At the transition-state theory on r²SCAN+rVV10 level, tricarbonyl(cycloheptatriene)molybdenum adsorbed on a full inhibitor layer of trimethoxy(propyl)silane (bound by Si(nPr)(OMe)3 → SiC5H13O2* + CH2O* + ½ H2; 2.0 per nm²), less one molecule per cell, on clean (110) facet of Mo (surface cell area 1.54 nm²) (remark: not checked against measurements; a structure isn't fully relaxed; with estimated vibrations) shows an Arrhenius Ea for molecular desorption at 250 °C of 2.60 eV, a log10 of the frequency factor for molecular desorption in s⁻¹ at 250 °C of 21.3, a log10 of the rate coefficient for molecular desorption in s⁻¹ at 150 °C of -9.7, a log10 of the rate coefficient for molecular desorption in s⁻¹ at 250 °C of -3.7 and a log10 of the rate coefficient for molecular desorption in s⁻¹ at 350 °C of 0.3. At the LAK level, SrPdTl2 intermetallic (Cmcm) (r²SCAN geometry, a < c < b setting) shows a ρ₀λ product along a (constant mean free path approximation) of 13.0 ×10⁻¹⁶ Ω m², a resistivity–mean free path product for transport along b, constant-λ approximation of 18.3 ×10⁻¹⁶ Ω m², a ρλ along the c axis at constant λ of 17.1 ×10⁻¹⁶ Ω m² and a resistivity × mean free path (constant MFP, based on direction-averaged conductivity) of 15.8 ×10⁻¹⁶ Ω m². At the r²SCAN+rVV10 level, polar orthorhombic (Pca21) ZrO2 with Sr on 3.12% of the cation sites and compensating vacancies on 1.56% of the O sites ((111) film at -2% biaxial strain, one quasi-random Zr31SrO63 cell, lowest unconstrained path found for polarization reversal in 32 formula units) shows a V‡ per cation site of 33.61 Å^3 and a computed Eg (at the transition state) of 4.06 eV. According to r2SCAN, Ta (Im-3m) has a frozen-ion bulk modulus K (uniform strain) of 202 GPa. At the HSE06 level, the (F_O + Va_Si) complex in Si2N2O (Cmc21) (charge -1, spin 1, about C1 symmetry, nucleus: Si with 1 O at 1.62 Å and 3 N at 1.68 to 1.74 Å, 1.68 Å from the atom with the most spin) shows a spin density integrated over the atom's Voronoi cell of 0.007 electrons, a s-projected spin magnetization within the atom's PAW sphere of -0.003 electrons, a p-orbital spin population in the atom's PAW sphere of -0.004 electrons and a Nd↑ − Nd↓ in the atom's PAW sphere of 0.011 electrons. At the r2SCAN level, the point defect C_O in HfZrO4 (hafnium zirconium oxide) (Pc) (polar orthorhombic phase, Hf and Zr in alternate (001) planes, charge -2, at a 4-fold site of O, C1 symmetry, local vibrational mode: the only one) (remark: its lab check passed, but had no case like this) shows a harmonic vibrational frequency of 848 cm-1 and an ω_harm (¹²C → ¹³C at the defect's C) of 822 cm-1. According to ωB97M-V/C-PCM//B3LYP-D4, the aqueous cleavage of the Si-N bond of Si(NH2)F2-NH2 (a cluster model of silicon nitride) by F⁻ (3 further explicit waters, etchant at 1 mol/L, an alternative to the lowest path found, associative path) (remark: this method missed its lab check; ωB97M-V's Si-N barriers are far below those from measured etch rates) has a largest free energy barrier at 25 °C measured from the reactants or any preceding minimum of 50.4 kJ mol⁻¹. According to HSE06-D3(BJ)//r²SCAN+rVV10, the etch step (*Si)3SiF + HF(g) + H2O(g) → (*Si)2SiF2 + *SiH + H2O(g) (HF breaking the Si-Si back bond, with H2O as the proton's relay) on Si(111) with every top Si atom bearing a single H (1.15 nm² supercell) (remark: r2SCAN+rVV10 missed its lab check on barriers; a lower path may exist; other bonds change too) has a ΔE‡ relative to the adsorbed state of 2.16 eV, an apparent activation barrier relative to the separated reactants of 1.40 eV and an activation energy of the reverse reaction, measured from the adsorbed products of 2.01 eV. According to B2GP-PLYP-D3(BJ)//ωB97X-D3(BJ), the gas-phase DEA pathway of Pd(PF3)2 with Pd(PF3)⁻ as the ionic fragment and PF3 as the neutral fragment (remark: not checked against measurements) has a minimum energy thermochemically required for the reaction at 0 K of 0.65 eV. According to HSE06-D3(BJ)//r²SCAN+rVV10, HfCl4 adsorbed on a full inhibitor layer of 2,2,6,6-tetramethyl-3,5-heptanedione (enol) (bound by Hthd + OH* → C11H19O2* + H2O; 1.4 per nm²), less one molecule per cell, on non-crystalline SiO2 with 4.1 surface OH groups per square nanometer (surface cell area 1.45 nm²) (remark: not checked against measurements; one patch of a glass that a learned potential made; the slab has a lower form) has an adsorption energy for molecular (undissociated) adsorption, negative if favourable of -1.55 eV. According to r²SCAN+rVV10, Si3H8 adsorbed on bare Cu(111) (coverage 1.14 per nm², intact) (remark: partly dissociated, with a bond stretched by over 18%) has a shortest Si(adsorbate)-Cu(surface) bond length of 2.28 Å, a shortest H(adsorbate)-Cu(surface) bond length of 1.66 Å, a maximum adsorption-induced Si–Si bond length change of 0.476 Å and a largest adsorption-induced change in Si-H bond length of 0.154 Å. At the LAK on r²SCAN geometries level, Fd-3m Ge with [Tl_Ge] = 1.4×10²¹ cm⁻³ (3.12% of lattice sites) (neutral dopants in a periodic supercell, undoped r2SCAN lattice parameters, without SOC, CBM taken at L) (remark: not checked against measurements) shows a doping-induced energy shift of the bottom level of the split CB edge manifold of 0.045 eV, a spectral weight of the lowest level formed by splitting of the conduction band edge Ec of 71 %, a change in energy on doping of the second-lowest level arising from the conduction band edge splitting of 0.267 eV and a spectral weight of the second-lowest level of the split conduction band edge of 21 %. At the r²SCAN+rVV10//rev-vdW-DF2 level, Si-terminated tetragonal MoSi2(112) with adsorbed cyclo[CH2CHCHCHCHCH] (remark: the same calculation in rev-vdW-DF2 missed its lab check) shows a formation energy w.r.t. CH4(g) + H2(g) of 5.96 eV. At the r2SCAN level, the (Va_C + Va_Si) complex in 4H-SiC (Si_h–C_k site pair, total magnetization 1 μ_B (q = +1) and 2 μ_B (q = 0)) (remark: the spin is unsure; may be a broken-symmetry spin state; such energies were too low in their lab check) shows an Eem for electron capture at q = +1 (vertical, if radiative) of 1.73 eV, a vertical optical transition energy for electron ionization at q = 0 of 2.22 eV, a vertical luminescence energy for valence-band hole capture, initial defect charge 0 of 0.39 eV and a vertical photoionisation energy for hole release from charge state +1 of 0.88 eV. At the ωB97M-V//ωB97X-D3(BJ) level, gaseous ZnMe(O2CH) (name: (formato)(methyl)zinc) shows an energy change of the cation on relaxation from the neutral geometry of -0.61 eV. According to transition-state theory on HSE06-D3(BJ)//r²SCAN+rVV10, MoF6 adsorbed on β-Si3N4(0001) surface with OH and NH densities of 6.0 and 6.0 nm⁻², respectively (surface cell area 1.50 nm²) (remark: not checked against measurements; includes a surface proton's move; the slab has a lower form) has an Arrhenius Ea for molecular desorption at 250 °C of 0.47 eV, a log10 of the rate coefficient for molecular desorption in s⁻¹ at 150 °C of 11.4 and a log10 of the rate coefficient for molecular desorption in s⁻¹ at 250 °C of 12.5.